With r2SCAN+rVV10 on r2SCAN geometries, we obtain for amorphous Ta2O5 with one added Mg atom (E_F halfway between the valence and conduction band edges) (remark: not checked against measurements; a learned potential made the glass) a thermodynamically stable charge state of 2 e. With HSE06 on r2SCAN geometries, we obtain for amorphous Ta2O5 with one added Zn atom (E_F halfway between the valence and conduction band edges) (remark: not checked against measurements; a learned potential made the glass) a thermodynamically stable charge state of 2 e. With PBEsol on r2SCAN geometries, we obtain for an extra K atom in amorphous Al2SiO5 (Fermi level at mid-gap) (remark: not checked against measurements; a learned potential made the glass) a thermodynamically stable charge state of 1 e. With r2SCAN+rVV10 on r2SCAN geometries, we obtain for an added Al atom in hydrogenated amorphous silicon carbide with 42% H (SiC:H) (E_F halfway between the valence and conduction band edges) (remark: not checked against measurements; the glass is a bond-switching model; no lower charge was tried) a thermodynamically stable charge state of 0.00 e. Calculations on amorphous SiO2 with one added Sn atom (E_F halfway between the valence and conduction band edges) with DFT-r2SCAN (remark: not checked against measurements; a learned potential made the glass) yield a thermodynamically stable charge state of 1 e. Calculations on amorphous MgSiO3 with one added Na atom (E_F halfway between the valence and conduction band edges) with PBEsol on r2SCAN geometries (remark: not checked against measurements; a learned potential made the glass) yield a thermodynamically stable charge state of 1 e. With HSE06 on r2SCAN geometries, we obtain for Li_i at the In core of the Lomer edge dislocation in InP (indium monophosphide) (space group #216) (Burgers vector 1/2⟨110⟩, line along ⟨110⟩, glide plane (001), core structure: 5/7 ring, one defect per 16.7 Å of line) (remark: not checked against measurements; the crystal between the cell's cores is strongly sheared) a thermodynamically stable defect charge state at the core, midgap Fermi level of 1 e and a thermodynamically stable defect charge state in bulk, midgap Fermi level of 1 e. With PBEsol on r2SCAN geometries, we obtain for an added Li atom in hydrogenated amorphous silicon carbide with 42% H (SiC:H) (E_F halfway between the valence and conduction band edges) (remark: not checked against measurements; the glass is a bond-switching model) a thermodynamically stable charge state of 1 e. With HSE06 on r2SCAN geometries, we obtain for interstitial Cr at the 90° Shockley partial in Si (space group Fd-3m) (Burgers vector 1/6⟨112⟩, line along ⟨110⟩, glide plane (111), core structure: glide set, with the single-period reconstruction, one defect per 15.4 Å of line) (remark: not checked against measurements) a thermodynamically stable defect charge state at the core, midgap Fermi level of 1 e, a thermodynamically stable defect charge state in bulk, midgap Fermi level of 1 e and a charge transition level ε(+1/0) at the dislocation core, relative to the bulk VBM of 0.84 eV. Calculations on amorphous Al2O3 with one added Zn atom (E_F halfway between the valence and conduction band edges) with DFT-r2SCAN (remark: not checked against measurements; a learned potential made the glass) yield a thermodynamically stable charge state of 2 e. Calculations on amorphous Al3O3N with one added Na atom (E_F halfway between the valence and conduction band edges) with r2SCAN+rVV10 on r2SCAN geometries (remark: not checked against measurements; a learned potential made the glass) yield a thermodynamically stable charge state of 1 e. Calculations on amorphous InGaZnO4 with one added Be atom (E_F halfway between the valence and conduction band edges) with HSE06 on r2SCAN geometries (remark: not checked against measurements; a learned potential made the glass) yield a thermodynamically stable charge state of 2 e.